Simulation summary

monoclinic Hg₂LuNaO₄ (C2/c) / r2SCAN / theoretical density 8.72 g/cm³ / energy relative to the most stable decomposition products -33 meV atom⁻¹ / cohesion energy 3.98 eV atom⁻¹
NaSrAg4 (F-43m) / r2SCAN / theoretical density 6.71 g/cm³ / energy relative to the most stable decomposition products 12 meV atom⁻¹ / N(E_F) 0.47 per eV per atom
cubic O₃Rb₃Sb (P2₁3) / r2SCAN / theoretical density 4.23 g/cm³ / energy relative to the most stable decomposition products -96 meV atom⁻¹ / cohesion energy 3.54 eV atom⁻¹
marcasite FeTe₂ / r2SCAN / theoretical density 8.13 g/cm³ / energy relative to the most stable decomposition products 25 meV atom⁻¹ / cohesion energy 3.13 eV atom⁻¹ [expt.: density = 8.094 g/cm³ (300 K), cohesive energy = 3.02 eV per atom (atomization enthalpy at 298 K, from formation enthalpy)]
BaPtGe (P213) / r2SCAN / theoretical density 8.59 g/cm³ / cohesion energy 4.89 eV atom⁻¹ / N(E_F) 0.21 per eV per atom
cubic Cl₂IRb (Pa3̄) / r²SCAN+rVV10 / theoretical density 3.45 g/cm³ / energy relative to the most stable decomposition products 14 meV atom⁻¹ / cohesion energy 2.55 eV atom⁻¹
tetragonal Ta₆TiW (P4/mmm) / r²SCAN+rVV10 / theoretical density 15.69 g/cm³ / energy relative to the most stable decomposition products 32 meV atom⁻¹ / cohesion energy 7.92 eV atom⁻¹ / N(E_F) 1.19 per eV per atom
monoclinic CsF₄Lu (P2₁/c) / r2SCAN / theoretical density 5.42 g/cm³ / energy relative to the most stable decomposition products 46 meV atom⁻¹ / cohesion energy 5.32 eV atom⁻¹